According to PBEsol ΔSCF on r2SCAN+rVV10 geometries, a surface Ir atom (bonded to 9 Ir, and to O of the adsorbate; level with the adsorbate-free surface's top heavy atom; one of 2 alike) beside intact adsorbed hexafluoroacetylacetone (enol) on bare Ir(111) (coverage 0.98 per nm²) (remark: its lab check passed, but had no case like this) has an E_B(Ir 4f7/2) (E_F = 0, calibrated to one experimental line) of 60.47 eV and an Ir 4f7/2 chemical shift referenced to the substrate's own Ir 4f7/2 line of -0.34 eV.
According to r2SCAN+rVV10, a freestanding ZrO2 membrane with (001) faces and 6 cation layers, derived from the polar oIII polymorph (Pca2_1) (polar axis c, at +3% biaxial strain, with 1 × (OH⁻ added on the positive face and H⁺ added on the negative face) per 28 Å² cell) (remark: not checked against measurements; includes the effect of the field from its faces' net charge; rough, as the bare film leaves this phase) has a reaction energy relative to the bare film per pair of charges added to the surfaces, with uptake of H2O (negative if favorable) of -0.715 eV.
At the HSE06 (partly with r2SCAN force constants) + T-matrix and Boltzmann transport level, a substitutional W impurity at the C site in 4H-SiC [P63mc, hexagonal] (4H polytype, hexagonal (h) C site, neutral, W relaxed off the site, like an interstitial beside a vacancy, 1e20 defects/cm³) (remark: the same calculation in r2SCAN missed its lab check; from a small supercell, whose images affect the defect strongly) shows an avg. phonon-defect scattering rate (ΔM only, f = 2 THz) of 4.3 ns⁻¹, an avg. phonon-defect scattering rate (ΔM only, f = 3 THz) of 52 ns⁻¹, an avg. phonon-defect scattering rate (ΔM only, f = 4 THz) of 690 ns⁻¹, an avg. phonon-defect scattering rate (ΔM only, f = 6 THz) of 140 ns⁻¹, an avg. phonon-defect scattering rate (ΔM only, f = 8 THz) of 64 ns⁻¹ and an avg. phonon-defect scattering rate (ΔM only, f = 12 THz) of 79 ns⁻¹.
According to LDA, (La, F) co-doped rutile TiO2 with 1 La replacing Ti and 1 F replacing O in 8 formula units (lowest arrangement found, stress-free, space group P1, the ideal rutile cell's axes a ≤ b, single domain at 0 K and fixed strain) (remark: the same calculation in r2SCAN+rVV10 missed its lab check; the rutile cell is partly reconstructed; the cell is polar, so this may be a frozen ferroelectric's response; undoped rutile TiO2 comes out much too soft) has a minimum principal static relative permittivity of 14.0, an intermediate principal value of the static permittivity tensor of 43.5 and a max. principal static k-value of 45.0.